Computed values

Crystal & System & Theory & Remark & O 1s binding energy shift without final-state effects, relative to the O average in the defect-free film [eV] & Initial-state contribution to the O 1s binding energy shift, referenced to the same atom with no defect present [eV] \\
\hline
amorphous InGaZnO4 generated with a cooling rate of 3 K/ps & O atom (bonded to 1 In and 2 Ga; 3.27 Å from the defect) at an O vacancy (charge 0; the missing O was bonded to 1 In, 1 Ga and 2 Zn; nearest metals Zn at 1.7 Å, Ga at 1.8 Å, Zn at 2.3 Å, In at 2.4 Å and Zn at 2.9 Å) & r2SCAN & not checked against measurements; a learned potential made the glass; with the core hole its sign may differ & 0.20 & -0.02 \\
non-crystalline In–Ga–Zn oxide with [In]:[Ga]:[Zn] = 1:1:2 & O atom (bonded to 1 In, 1 Ga and 2 Zn; 2.62 Å from the defect) at interstitial H (charge -1; as H on metal; nearest metals Zn at 1.7 Å, Zn at 1.8 Å, Ga at 2.2 Å, Zn at 2.9 Å and Zn at 3.1 Å) & r2SCAN & not checked against measurements; a learned potential made the glass; usually not the lowest form at this charge; includes a lasting rearrangement of the glass; without the cell's charged background, about 0.2 eV higher per unit of positive charge; with the core hole its sign may differ & 0.01 & -0.09 \\
amorphous GaZnO_x (Ga/Zn = 1/2) & O atom (bonded to 2 Ga and 1 Zn; 3.49 Å from the defect) at an O vacancy (charge +2; the missing O was bonded to 1 Ga and 2 Zn; nearest metals Zn at 2.1 Å, Ga at 2.5 Å, Zn at 2.5 Å, Ga at 2.6 Å and Ga at 3.7 Å) & r2SCAN & not checked against measurements; a learned potential made the glass; without the cell's charged background, about 0.2 eV higher per unit of positive charge; with the core hole its sign may differ & -0.12 & -0.11 \\
amorphous In-Ga-Zn oxide (In:Ga:Zn = 5:1:3) & O atom (bonded to 3 In and 1 Zn; 3.83 Å from the defect) at interstitial H (charge +1; as a hydroxyl; nearest metals In at 2.5 Å, In at 2.6 Å, In at 2.7 Å, In at 2.7 Å and In at 3.0 Å) & r2SCAN & not checked against measurements; a learned potential made the glass; without the cell's charged background, about 0.2 eV higher per unit of positive charge; with the core hole its sign may differ & 0.13 & 0.02 \\
Ga2O3 in the amorphous phase & O atom (bonded to 3 Ga; 3.21 Å from the defect) at interstitial H (charge -1; as a hydroxyl; nearest metals Ga at 2.4 Å, Ga at 2.5 Å, Ga at 2.5 Å, Ga at 2.6 Å and Ga at 2.9 Å) & r2SCAN & not checked against measurements; a learned potential made the glass; metals trap two of the electrons, and in HSE06 such forms are almost never as stable as charge +1; without the cell's charged background, about 0.2 eV higher per unit of positive charge; with the core hole its sign may differ & -0.27 & -0.33 \\
non-crystalline In–Ga–Zn oxide with [In]:[Ga]:[Zn] = 4:2:3 & O atom (bonded to 2 In and 1 Ga; 3.48 Å from the defect) at interstitial H (charge -1; as a hydroxyl; nearest metals In at 2.6 Å, In at 2.8 Å, Zn at 2.8 Å, In at 2.9 Å and Zn at 3.0 Å) & r2SCAN & not checked against measurements; a learned potential made the glass; it may ionize in a larger cell; metals trap two of the electrons, and in HSE06 such forms are almost never as stable as charge +1; without the cell's charged background, about 0.2 eV higher per unit of positive charge; with the core hole its sign may differ & 0.01 & 0.00 \\
non-crystalline In–Ga–Zn oxide with [In]:[Ga]:[Zn] = 10:1:1 & O atom (bonded to 3 In and 1 Zn; 3.07 Å from the defect) at an O vacancy holding one H (charge +1; as H on metal; the missing O was bonded to 4 In; nearest metals In at 2.0 Å, In at 2.3 Å, In at 2.6 Å, In at 2.7 Å and Ga at 3.4 Å) & r2SCAN & not checked against measurements; a learned potential made the glass; without the cell's charged background, about 0.2 eV higher per unit of positive charge; with the core hole its sign may differ & -0.17 & 0.06 \\
amorphous InGaO_x (In/Ga = 1/5) & O atom (bonded to 1 In and 2 Ga; 2.83 Å from the defect) at an O vacancy holding one H (charge +1; as H on metal; the missing O was bonded to 3 Ga; nearest metals Ga at 1.8 Å, Ga at 2.2 Å, Ga at 2.3 Å, Ga at 2.8 Å and Ga at 3.4 Å) & r2SCAN & not checked against measurements; a learned potential made the glass; without the cell's charged background, about 0.2 eV higher per unit of positive charge; with the core hole its sign may differ & 0.28 & 0.34 \\
amorphous In-Ga-Zn oxide (In:Ga:Zn = 1:2:1) & O atom (neighbours Ga at 1.83 Å (which has 4 O), Zn at 1.95 Å (4 O), Zn at 1.97 Å (4 O); 2.98 Å from the defect) at an O vacancy holding one H (charge -1; as H on metal; the missing O was bonded to 1 In, 1 Ga and 1 Zn; nearest metals Ga at 1.7 Å, In at 2.1 Å, Zn at 2.5 Å, Ga at 2.9 Å and Ga at 3.1 Å) & r2SCAN & not checked against measurements; a learned potential made the glass; it may ionize in a larger cell; metals trap two of the electrons, and in HSE06 such forms are almost never as stable as charge +1; without the cell's charged background, about 0.2 eV higher per unit of positive charge; with the core hole its sign may differ & 0.05 & 0.27 \\
amorphous GaZnO_x (Ga/Zn = 5/1) & O atom (bonded to 3 Ga; 3.52 Å from the defect) at interstitial H (charge -1; as a hydroxyl; nearest metals Ga at 2.3 Å, Zn at 2.8 Å, Ga at 3.0 Å, Ga at 3.1 Å and Ga at 3.1 Å) & r2SCAN & not checked against measurements; a learned potential made the glass; metals trap two of the electrons, and in HSE06 such forms are almost never as stable as charge +1; without the cell's charged background, about 0.2 eV higher per unit of positive charge; with the core hole its sign may differ & 0.53 & -0.35 \\
non-crystalline In–Ga–Zn oxide with [In]:[Ga]:[Zn] = 3:1:1 & O atom (bonded to 1 In, 1 Ga and 1 Zn; to 1 In, 1 Ga and 2 Zn without the defect; 3.98 Å from the defect) at interstitial H (charge -1; as a hydroxyl; nearest metals Zn at 2.3 Å, Zn at 2.4 Å, Ga at 2.5 Å, Ga at 2.6 Å and In at 2.6 Å) & r2SCAN & not checked against measurements; a learned potential made the glass; it may ionize in a larger cell; metals trap two of the electrons, and in HSE06 such forms are almost never as stable as charge +1; without the cell's charged background, about 0.2 eV higher per unit of positive charge; with the core hole its sign may differ & -0.28 & -0.78 \\
non-crystalline In–Ga–Zn oxide with [In]:[Ga]:[Zn] = 1:1:4 & O atom (bonded to 1 In, 1 Ga and 1 Zn; 3.83 Å from the defect) at interstitial H (charge -1; as a hydroxyl; nearest metals Zn at 2.5 Å, Zn at 2.6 Å, In at 2.7 Å, In at 2.8 Å and Zn at 2.9 Å) & r2SCAN & not checked against measurements; a learned potential made the glass; it may ionize in a larger cell; metals trap two of the electrons, and in HSE06 such forms are almost never as stable as charge +1; without the cell's charged background, about 0.2 eV higher per unit of positive charge; with the core hole its sign may differ & -0.35 & 0.08 \\
amorphous In-Ga-Zn oxide (In:Ga:Zn = 2:2:1) & O atom (bonded to 2 In and 1 Ga; 3.17 Å from the defect) at interstitial H (charge +1; as a hydroxyl; nearest metals Ga at 2.4 Å, Ga at 2.4 Å, In at 2.9 Å, In at 3.1 Å and Ga at 3.1 Å) & r2SCAN & not checked against measurements; a learned potential made the glass; without the cell's charged background, about 0.2 eV higher per unit of positive charge; with the core hole its sign may differ & -0.23 & 0.09 \\
non-crystalline In–Ga–Zn oxide with [In]:[Ga]:[Zn] = 1:3:2 & O atom (neighbours Zn at 1.93 Å (which has 4 O), Ga at 2.03 Å (5 O), In at 2.16 Å (6 O); 3.89 Å from the defect) at an O vacancy holding one H (charge -1; as H on metal; the missing O was bonded to 1 In, 1 Ga and 1 Zn; nearest metals Zn at 1.8 Å, In at 2.3 Å, Ga at 2.8 Å, Zn at 3.2 Å and Ga at 3.5 Å) & r2SCAN & not checked against measurements; a learned potential made the glass; metals trap two of the electrons, and in HSE06 such forms are almost never as stable as charge +1; includes a lasting rearrangement of the glass; without the cell's charged background, about 0.2 eV higher per unit of positive charge; with the core hole its sign may differ & -0.24 & -0.71 \\
amorphous InZnO_x (In/Zn = 1/3) & O atom (bonded to 1 In and 3 Zn; 3.53 Å from the defect) at an O vacancy holding two H (charge +2; as one H on metal and a hydroxyl; the missing O was bonded to 2 In and 2 Zn; nearest metals Zn at 1.8 Å, Zn at 2.3 Å, In at 2.5 Å, In at 2.6 Å and Zn at 2.8 Å) & r2SCAN & not checked against measurements; a learned potential made the glass; without the cell's charged background, about 0.2 eV higher per unit of positive charge; with the core hole its sign may differ & -0.20 & -0.06 \\
amorphous In-Ga-Zn oxide (In:Ga:Zn = 5:1:6) & O atom (bonded to 3 In and 1 Zn; 3.38 Å from the defect) at an O vacancy holding two H (charge +2; as one H on metal and a hydroxyl; the missing O was bonded to 1 In and 3 Zn; nearest metals Zn at 1.8 Å, In at 2.0 Å, Zn at 2.4 Å, Zn at 2.4 Å and In at 3.6 Å) & r2SCAN & not checked against measurements; a learned potential made the glass; includes a lasting rearrangement of the glass; without the cell's charged background, about 0.2 eV higher per unit of positive charge; with the core hole its sign may differ & 0.27 & 0.12 \\